HSE06 on r²SCAN geometries predicts that Si on C's site at the threading edge (a-type) dislocation in silicon carbide (space group P63mc) (4H, Burgers vector b = 1/3⟨11-20⟩, dislocation line ∥ [0001], (1-100) glide plane, most stable core found, one defect every 10.1 Å along the dislocation) (remark: the same calculation in r2SCAN missed its lab check in Si; the clean core has a lower form, which was corrected for; may not be converged with the cell's size; a better reconstructed core would probably bind less) has a binding energy to the dislocation in charge state 0 (positive = attractive) of 5.61 eV and a binding energy to the dislocation in charge state +1 (positive = attractive) of 6.59 eV.